DFT results

Formula & Space group & Theory & Average I-site bond length (first coordination sphere) [Å] \\
\hline
SOI$_{2}$ & P2$_{1}$/m, monoclinic & r2SCAN+D3(BJ) & 2.556 \\
CaAg$_{2}$I$_{4}$ & C2/m, monoclinic & DFT (r2SCAN) & 3.089 \\